{"compound": "Zr–O scission reaction between H3PO4 and a water-solvated zirconium silicate cluster (Zr(OH)3-OSi(OH)3)", "system": "explicit solvation by 3 further H2O, 1 mol dm⁻³ etchant, mechanism in which the metal first coordinates the new ligand", "method": "ωB97M-V/SMD//B3LYP-D4", "remark": "this method missed its lab check; the metal has fewer neighbors than in many solids, so may react far more easily than its film; the metal may hold too few waters; ωB97M-V's barriers on metals are below measured ones; forms with a further bridge, which can be much lower, were left out", "Gibbs free energy barrier at 25 °C (largest rise from the reactants or any preceding minimum) [kJ/mol]": 51.0, "log10 of the Eyring rate constant per bond (s⁻¹) at 25 °C and 1 M etchant": 3.9}
{"compound": "aqueous oxidation of the Si-Si bond of SiH2(OH)-SiH2PH2 (a cluster model of phosphorus-doped silicon) by peracetic acid", "system": "stepwise oxidation mechanism, 3 additional explicit waters, etchant concentration 1 mol/L", "method": "LC-ωPBE-D3(BJ)/SMD//B3LYP-D4", "remark": "this method missed its lab check", "Gibbs free energy barrier at 25 °C (largest rise from the reactants or any preceding minimum) [kJ/mol]": 100.0, "log10 of the Eyring rate constant per bond (s⁻¹) at 25 °C and 1 M etchant": -4.7}
{"compound": "NH3-facilitated water attack on cluster-modeled AlN (Al(OH)2(H2O)-NHAl(OH)2(H2O)) with Al-N bond rupture in an aqueous medium", "system": "hydrolysis in 1 M etchant with 3 extra explicit solvent waters", "method": "PBE0-D3(BJ)/SMD//B3LYP-D4", "remark": "this method missed its lab check; the metal has fewer neighbors than in many solids, so may react far more easily than its film; the metal may hold too few waters; ωB97M-V's barriers on metals are below measured ones; forms with a further bridge, which can be much lower, were left out", "Gibbs free energy barrier at 25 °C (largest rise from the reactants or any preceding minimum) [kJ/mol]": 55.9, "log10 of the Eyring rate constant per bond (s⁻¹) at 25 °C and 1 M etchant": 3.0}
{"compound": "reaction of HF with GeH(SiH3)2–SiH3 (model compound for SiGe) that cleaves the Ge–Si linkage in aqueous solution", "system": "extra explicit H2O: 3, etchant: 1 mol/L, pathway: direct, no adduct", "method": "r2SCAN-D4/SMD//B3LYP-D4", "remark": "this method missed its lab check; ωB97M-V's barriers for Ge and SiGe are far above those from measured etch rates", "Gibbs free energy barrier at 25 °C (largest rise from the reactants or any preceding minimum) [kJ/mol]": 179.4, "log10 of the Eyring rate constant per bond (s⁻¹) at 25 °C and 1 M etchant": -18.6}
{"compound": "aqueous oxidation of the Si-H bond of Si(SiH3)2F-H (a cluster model of silicon) by H2O2 with HF", "system": "3 further explicit waters, etchant at 1 mol/L, its parts already together, an alternative to the lowest path found, multistep oxidation", "method": "ωB97M-V/SMD//B3LYP-D4", "remark": "this method missed its lab check", "Gibbs free energy barrier at 25 °C (largest rise from the reactants or any preceding minimum) [kJ/mol]": 104.7}
{"compound": "splitting of the silicon model compound Si(SiH3)(OH)2-SiH3 at the Si-Si bond by the HF2⁻ anion in water", "system": "3 additional explicit H₂O, etchant at 1 mol L⁻¹, associative reaction path", "method": "LC-ωPBE-D3(BJ)/SMD//B3LYP-D4", "remark": "this method missed its lab check", "Gibbs free energy barrier at 25 °C (largest rise from the reactants or any preceding minimum) [kJ/mol]": 71.0, "log10 of the Eyring rate constant per bond (s⁻¹) at 25 °C and 1 M etchant": 0.4}
{"compound": "Si–Si scission by HF2⁻(aq) at SiHF-Si in a Si(100) cluster model (edge site, H-terminated Si10 cage)", "system": "3 additional explicit H₂O, etchant at 1 mol L⁻¹, alternative pathway (associative) rather than the lowest found", "method": "PBE0-D3(BJ)/SMD//B3LYP-D4", "remark": "this method missed its lab check; rough, as a constrained structure stands in for a saddle", "Gibbs free energy barrier at 25 °C (largest rise from the reactants or any preceding minimum) [kJ/mol]": 75.0}
{"compound": "the aqueous oxidation of the Si-H bond of Si(GeH3)(OH)2-H (a cluster model of SiGe) by H2O2", "system": "3 further explicit waters, etchant at 1 mol/L, an alternative to the lowest path found, multistep oxidation", "method": "ωB97M-V/SMD//B3LYP-D4", "remark": "this method missed its lab check; probably too high, as this functional overestimates saddles with a long O-O bond", "Gibbs free energy barrier at 25 °C (largest rise from the reactants or any preceding minimum) [kJ/mol]": 127.3}
{"compound": "Si-O bond breaking by H3PO4(aq) plus H3O⁺(aq) in SiO2 modeled as a Si(OSiH3)2F-OSiH3 cluster", "system": "1 M pre-complexed etchant, +3 explicit H2O, associative route", "method": "r2SCAN-D4/SMD//B3LYP-D4", "remark": "this method missed its lab check", "Gibbs free energy barrier at 25 °C (largest rise from the reactants or any preceding minimum) [kJ/mol]": 60.5, "lg(k/s⁻¹) per bond from Eyring theory at 25 °C and c(preassociated etchant) = 1 mol/L": 2.2}
{"compound": "Si-Si bond cleavage in Si(OH)3-SiH3 (a cluster model of silicon) by HF in aqueous solution", "system": "3 additional explicit H₂O, etchant at 1 mol L⁻¹, associative reaction path", "method": "DLPNO-CCSD(T)/CBS//B3LYP-D4 plus ωB97M-V/SMD solvation", "remark": "this method missed its lab check", "Gibbs free energy barrier at 25 °C (largest rise from the reactants or any preceding minimum) [kJ/mol]": 82.6, "log10 of the Eyring rate constant per bond (s⁻¹) at 25 °C and 1 M etchant": -1.7}
{"compound": "aqueous oxidation of the Ge-H bond of GeH(GeH3)2-H (a cluster model of germanium) by H2O2 with H3O⁺", "system": "3 additional explicit water molecules, 1 M preassociated etchant, single-step oxidation", "method": "ωB97M-V/SMD//B3LYP-D4", "remark": "this method missed its lab check; ωB97M-V's barriers for Ge and SiGe are far above those from measured etch rates", "Gibbs free energy barrier at 25 °C (largest rise from the reactants or any preceding minimum) [kJ/mol]": 123.7, "lg(k/s⁻¹) per bond from Eyring theory at 25 °C and c(preassociated etchant) = 1 mol/L": -8.9}
{"compound": "aqueous cleavage of the Si-O bond of Si(OH)2-O in the ring Si(OH)2O(Si(OH)2O) (a cluster model of strained SiO2) by HF with H3O⁺", "system": "1 M pre-complexed etchant, +3 explicit H2O, associative route", "method": "ωB97M-V/SMD//B3LYP-D4", "remark": "this method missed its lab check", "Gibbs free energy barrier at 25 °C (largest rise from the reactants or any preceding minimum) [kJ/mol]": 30.5, "lg(k/s⁻¹) per bond from Eyring theory at 25 °C and c(preassociated etchant) = 1 mol/L": 7.5}